{"formula": "gas-phase reaction WCl5 + SiF(OSiH3)3 → WCl4F + SiCl(OSiH3)3", "case": "second reactant: a molecular model of a fluoride; surface modeled: silica", "xc": "PW6B95-D3(BJ)//ωB97X-D3(BJ)", "remark": "not checked against measurements; strong spin-orbit coupling is left out", "enthalpy barrier at 298 K with respect to the free reactants on the doublet potential energy surface [kJ mol⁻¹]": 64.2}
{"formula": "the gas-phase reaction ZnEt2 + HF → ZnEtF + C2H6", "xc": "ωB97M-V//PBE0-D3(BJ)", "remark": "not checked against measurements; the barrier from the reactants' complex may be much higher", "apparent enthalpy barrier of the single step at 298 K, relative to infinitely separated reactants [kJ mol⁻¹]": 30.1, "ΔG‡ (298 K, 1 bar), one step, relative to separated reactants [kJ mol⁻¹]": 71, "ΔG‡ (500 K, 1 bar), one step, relative to separated reactants [kJ mol⁻¹]": 99, "ΔG‡ (700 K, 1 bar), one step, relative to separated reactants [kJ mol⁻¹]": 128}
{"formula": "gas-phase ligand exchange between SiHCl3 and AlI3 to form SiHCl2I and AlClI2", "xc": "r²SCAN-D4//ωB97X-D3(BJ)", "remark": "not checked against measurements", "activation enthalpy ΔH‡ at 298 K for the singlet pathway from isolated reactants [kJ mol⁻¹]": 55.1}
{"formula": "gas-phase reaction Sn(NEt2)2 → Sn(NHEt)(NEt2) + C2H4", "xc": "r²SCAN-D4//PBE0-D3(BJ)", "remark": "not checked against measurements", "one-step enthalpy of the transition state relative to the reactants at 298 K [kJ mol⁻¹]": 239.7}
{"formula": "the gas-phase ligand exchange Sn(CH3)4 + AlH3 → SnH(CH3)3 + AlH2(CH3)", "xc": "PW6B95-D3(BJ)//ωB97X-D3(BJ)", "remark": "not checked against measurements", "activation enthalpy ΔH‡ at 298 K for the singlet pathway from isolated reactants [kJ mol⁻¹]": 11.2}
{"formula": "gas-phase reaction SbH2(NMe2) → SbH + HNMe2", "xc": "ωB97M(2)//PBE0-D3(BJ)", "remark": "not checked against measurements; the products need a change of spin", "one-step enthalpy of the transition state relative to the reactants at 298 K [kJ mol⁻¹]": 165.4}
{"formula": "the gas-phase addition WO2Cl2 + HI → WO(OH)Cl2I", "xc": "PBE0-D3(BJ)//ωB97X-D3(BJ)", "remark": "not checked against measurements; part of the path wasn't followed, so the barrier may be higher", "activation enthalpy ΔH‡ at 298 K for the singlet pathway from isolated reactants [kJ mol⁻¹]": 30.8}
{"formula": "gas-phase reaction HfF4 + H2O → HfF3(OH) + HF", "xc": "r²SCAN-D4//PBE0-D3(BJ)", "remark": "not checked against measurements; the saddle lies below the separated products; the barrier from the reactants' complex may be much higher", "apparent enthalpy barrier of the single step at 298 K, relative to infinitely separated reactants [kJ mol⁻¹]": -4.9}
{"formula": "the gas-phase reaction BHCl2 → BCl + HCl", "xc": "rev-vdW-DF2//PBE0-D3(BJ)", "remark": "the same calculation in ωB97M-V missed its lab check on main-group barriers; the saddle lies below the separated products", "Eyring activation enthalpy at 298 K (single step) [kJ mol⁻¹]": 322.8}
{"formula": "gas-phase reaction Ta(NtBu)H(NMe2)2 → Ta(NtBu)(NMe2) + HNMe2", "xc": "ωB97M(2)//PBE0-D3(BJ)", "remark": "not checked against measurements; the saddle lies below the separated products", "one-step enthalpy of the transition state relative to the reactants at 298 K [kJ mol⁻¹]": 240.0}
{"formula": "gas-phase reaction Sb(OEt)3 + H2O → Sb(OH)(OEt)2 + EtOH", "xc": "ωB97M-V//PBE0-D3(BJ)", "remark": "not checked against measurements; the barrier from the reactants' complex may be much higher", "apparent enthalpy barrier of the single step at 298 K, relative to infinitely separated reactants [kJ mol⁻¹]": 39.1, "ΔG‡ (298 K, 1 bar), one step, relative to separated reactants [kJ mol⁻¹]": 89, "ΔG‡ (500 K, 1 bar), one step, relative to separated reactants [kJ mol⁻¹]": 123, "ΔG‡ (700 K, 1 bar), one step, relative to separated reactants [kJ mol⁻¹]": 156}
{"formula": "gas-phase reaction BiH3 + H2O → BiH2(OH) + H2", "xc": "CCSD(T)//PBE0-D3(BJ)", "remark": "not checked against measurements; the barrier from the reactants' complex may be much higher", "apparent enthalpy barrier of the single step at 298 K, relative to infinitely separated reactants [kJ mol⁻¹]": 165.6}
{"formula": "gas-phase reaction Co(MeCp)(chd) + NH3 → Co(NH2)(chd) + MeCpH", "case": "chd: 1,3-cyclohexadiene", "xc": "PBE0-D3(BJ)", "remark": "not checked against measurements; the products need a change of spin; the barrier from the reactants' complex may be much higher", "apparent enthalpy barrier of the single step at 298 K, relative to infinitely separated reactants [kJ mol⁻¹]": 174.9, "ΔS^‡ of the elementary step at 298 K and 1 bar, vs. separated reactants [J/(mol K)]": -132}
{"formula": "the gas-phase abstraction Ti(CH3)Cl3 + H → Ti(CH3)Cl2 + HCl", "xc": "ωB97M-V//ωB97X-D3(BJ)", "remark": "this method missed its lab check on activation energies; a far lower saddle may exist", "enthalpy barrier at 298 K with respect to the free reactants on the doublet potential energy surface [kJ mol⁻¹]": 12.3}
{"formula": "the gas-phase reaction As(OtBu)3 + NH3 → As(NH2)(OtBu)2 + tBuOH", "xc": "PBE0-D3(BJ)", "remark": "not checked against measurements; the barrier from the reactants' complex may be much higher", "apparent enthalpy barrier of the single step at 298 K, relative to infinitely separated reactants [kJ mol⁻¹]": 139.9, "ΔS^‡ of the elementary step at 298 K and 1 bar, vs. separated reactants [J/(mol K)]": -163}
{"formula": "gas-phase reaction Si(NHiPr)(OMe)3 → SiH(OMe)3 + HN=CMe2", "xc": "CCSD(T)//PBE0-D3(BJ)", "remark": "not checked against measurements", "one-step enthalpy of the transition state relative to the reactants at 298 K [kJ mol⁻¹]": 308.0}